optB86b-vdW on r²SCAN geometries predicts that Sb on Mo's site in Mo3Si (space group Pm-3n) (rich limits set by the pure elements or spontaneous vacancies, ignoring other compounds) (remark: not checked against measurements) has a solution energy (Mo-rich, Sb from bulk Sb) of 3.51 eV and a solution energy (Si-rich, Sb from bulk Sb) of 3.11 eV.

r2SCAN predicts that the point defect Pd_B in Al₇BN₈ (space group Cm) (ordered alloy) (remark: this charge state isn't settled) has a Bader charge of the Pd atom (defect charge 0) of 0.77 e and a Bader charge of the Pd atom (defect charge -1) of 0.58 e.

HSE06 gives an O-vacancy defect with SH added, near the a-SiO₂/a-InGaZnO₄ heterointerface (0.8 Å deep in a-InGaZnO₄, measured from interface 1) (remark: one site in one model; the passivant doesn't stay bonded at the defect; this method missed its lab check) an isotropic S-33 hyperfine coupling of the atom with the most spin (charge state +6) of 24.1 MHz.

r²SCAN with half a core hole gives an O atom (neighbours Ga at 1.84 Å (which has 4 O), In at 2.09 Å (5 O), In at 2.30 Å (6 O)) in amorphous In-Ga oxide (In:Ga = 3:1) (defect-free, quenched sample 8, 1 eV broadening, energy scale calibrated to ZnO's measured peak) (remark: not checked against measurements; a learned potential made the glass) a peak cross-section of the O K-edge absorption (1st of 5 peaks) of 0.89 Mb, a peak cross-section of the O K-edge absorption (2nd of 5 peaks) of 0.77 Mb, a peak cross-section of the O K-edge absorption (3rd of 5 peaks) of 1.05 Mb, a peak cross-section of the O K-edge absorption (4th of 5 peaks) of 0.82 Mb and a peak cross-section of the O K-edge absorption (5th of 5 peaks) of 0.44 Mb.

HISS gives V_Al-V_N in aluminum nitride (AlN) (total spin moment of 0 μB in the +2 charge state and 1 μB in the +1 charge state) (remark: the spin is unsure; may be a broken-symmetry spin state; such values missed their lab check) an emission width at 0 K (electron capture at charge +2) of 0.59 eV and an emission width at 0 K (hole capture at charge +1) of 0.55 eV.

r²SCAN + T-matrix and Boltzmann transport predicts that the point defect Bi_Si in beta-silicon nitride (orientationally averaged, 1×10²⁰ cm⁻³ defects in the -1 charge state, Bi displaced on relaxation into an interstitial–vacancy-like pair, without phonon–carrier scattering) (remark: this method missed its lab check on dopants that give free carriers; the defect's scattering is probably a little low; this method makes the pure crystal's conductivity far too high) has a lattice thermal conductivity at 200 K of 60.8 W/(m K), a lattice thermal conductivity at 400 K of 44.0 W/(m K) and a lattice thermal conductivity at 600 K of 35.0 W/(m K).

LAK ΔSCF on r²SCAN geometries gives a Ga atom (neighbours O at 1.89, 1.93, 1.97, 2.01 and 2.04 Å; nearest metal In at 3.01 Å) in amorphous ternary oxide containing indium and gallium in a mole ratio of 1 to 1 (melt-quench model no. 7, without defects) (remark: not checked against measurements; a learned potential made the glass) a core-level Ga 2p binding-energy shift (relative to its element's mean in the defect-free film) of -0.02 eV.

r²SCAN+rVV10 gives HBr-covered rutile SnO₂(110) (0.8 HBr/nm², initially bare) (1.29 nm² supercell) (remark: sensitive to the slab's thickness) a shift of the vacuum level from the unmodified surface (against the potential deep in the slab) of -0.04 eV.

r2SCAN predicts that a Zn atom (bonded to 4 O; 3.97 Å from the defect) at an O vacancy holding one H (charge -1; as H on metal; the missing O was bonded to 2 In, 1 Ga and 1 Zn; nearest metals In at 1.8 Å, In at 2.2 Å, Ga at 2.4 Å, Zn at 2.8 Å and Zn at 3.4 Å) in amorphous In-Ga-Zn oxide (In:Ga:Zn = 2:1:3) (remark: such values missed their lab check; a learned potential made the glass; it may ionize in a larger cell; metals trap two of the electrons, and in HSE06 such forms are almost never as stable as charge +1; includes a lasting rearrangement of the glass) has a quadrupole coupling C_Q of ⁶⁷Zn of -21.1 MHz and a field-gradient asymmetry η of 0.87.

r2SCAN predicts that Be_Ga-S_N in gallium nitride (GaN) (charge 0, Cs symmetry, local vibrational mode: the 5th highest of 5, mostly of atoms other than the defect's Be, in a phonon gap) (remark: its lab check passed, but had no case like this) has a harmonic wavenumber of 364 cm-1 and a harmonic wavenumber (³⁴S in place of ³²S at an S 2.14 Å from the defect's Be) of 359 cm-1.

r2SCAN gives P on the Ni site at the (111) twin boundary in MnP-type NiSi (2.63 solute atoms/nm²) a shortest P-Ni distance of 2.24 Å, a shortest P-Si distance of 2.37 Å, a Bader charge of the P solute of -0.92 e and an expansion normal to the boundary, relative to the clean one of 0.27 Å.

LAK on r²SCAN geometries gives an O atom (bonded to 1 Ga and 2 Zn; 2.63 Å from the defect) at an O vacancy with one H 2.0 Å away (charge -1; as H on metal; the missing O was bonded to 1 In and 2 Ga; the metals nearest to the vacant site are Ga at 1.5 Å, In at 1.6 Å, Ga at 2.3 Å, Ga at 3.3 Å and Zn at 3.6 Å) in amorphous In-Ga-Zn oxide (In:Ga:Zn = 1:4:1) (remark: such values missed their lab check; a learned potential made the glass; metals trap two of the electrons, and in HSE06 such forms are almost never as stable as charge +1) a quadrupole coupling C_Q of ¹⁷O of 5.47 MHz.